Computed values

With dielectric-dependent range-separated hybrid r²SCAN, we obtain for Nb on W's site in free-standing monolayer WSe2 (2H) under 4% biaxial tension (remark: a charge is only barely stable; such values missed their lab check) a (+1/0) thermodynamic transition level above the valence band edge of 0.03 eV, a (+1/0) thermodynamic transition level below the conduction band edge of 1.93 eV and an ε(+1/0) − E_vac of -5.82 eV.

With scalar-relativistic r²SCAN, we obtain for the isolated neutral Be–Pb diatomic system (lowest electronic state found, spin-unrestricted) a net unpaired electron count at an internuclear distance of 1 Å of 2, a net unpaired electron count at an internuclear distance of 1.1 Å of 2, a net unpaired electron count at an internuclear distance of 1.2 Å of 2, a net unpaired electron count at an internuclear distance of 1.3 Å of 2, a net unpaired electron count at an internuclear distance of 1.4 Å of 2 and a net unpaired electron count at an internuclear distance of 1.5 Å of 2.

Calculations on CN(a) → C(a) + N(a) over the Al/Rh-terminated RhAl(110) facet with harmonic transition-state theory on r²SCAN+rVV10//rev-vdW-DF2 (remark: the same calculation in rev-vdW-DF2 missed its lab check on barriers) yield a lg(k_fwd/s⁻¹) at 200 °C of -17.8, a lg(k_fwd/s⁻¹) at 300 °C of -12.6, a lg(k_fwd/s⁻¹) at 400 °C of -8.9 and a 300 °C reverse rate constant per site at unit coverages, log10(k/s⁻¹) of 1.4.

Calculations on the gas-phase electron-impact dissociative ionization CuO + e⁻ → O⁺ + Cu + 2e⁻ with ωB97M-V//ωB97X-D3(BJ) (remark: not checked against measurements) yield a thermochemical threshold at 0 K of 16.63 eV.

Calculations on the reaction O-H* + Hf(NEtMe)4 → O-Hf(NEtMe)3* + HNEtMe (Hf(NEtMe)4 = tetrakis(ethylmethylamido)hafnium) at a full inhibitor layer of acetic acid (bound by AcOH + OH* → C2H3O2* + H2O; 6.7 per nm²), less one molecule per cell, on amorphous HfO2 film surface with an areal OH density of 6.7/nm² (1.19 nm² cell) with rev-vdW-DF2//r²SCAN+rVV10 (remark: not checked against measurements; a surface atom is drawn up, over an unknown barrier; one patch of a glass that a learned potential made) yield a reaction energy with the products still adsorbed, referenced to the separated reactants of -0.34 eV.

Calculations on adsorbed C2H6 on alpha-cristobalite SiO2(101), 4.9 single SiOH/nm² (coverage 0.61 per nm², intact) with r²SCAN+rVV10 yield an E_def(surface) of 0.00 eV, a molecular deformation energy on adsorption of 0.00 eV, an interaction energy of adsorbate and substrate frozen in their adsorbed geometries of -0.25 eV and a nonlocal vdW term of the adsorption energy of -0.16 eV.

With r²SCAN+rVV10, we obtain for initially bare NiAl(110), after adsorbing 1.1 Cl per nm² (0.92 nm² cell) a total number of ruptured back bonds in the cell of 0.0.

With PBE0-D3(BJ)//ωB97X-D3(BJ), we obtain for the gas-phase abstraction pathway from Ti(CH3)Cl3 + H to Ti(CH3)Cl2 + HCl (remark: the same calculation in ωB97M-V missed its lab check on transition metals' reaction enthalpies) a ΔH_r(T = 298 K) of -20.5 kJ/mol.